Within PBE, orthorhombic ordered Hf0.5Ti0.5O2 (No. 65) (1/1 SL) is found to have a mean electronic relative permittivity of 6.012 and a long-wavelength refractive index (mean over directions) of 2.452. Experiment gives Hf0.5Ti0.5O2 (orthorhombic, Pbcn) a refractive index of 2.2 (film, at 550 nm, annealed, XPS Hf:Ti 0.38:0.62). Within LDA, anatase HfO2 is found to have a mean electronic relative permittivity of 4.165, a long-wavelength refractive index (mean over directions) of 2.041 and a birefringence (extraordinary less ordinary index) of -0.027. As measured, HfO2 (phase not stated) has an electronic permittivity of 4 (refractive index squared) and a refractive index of 1.95 (infrared).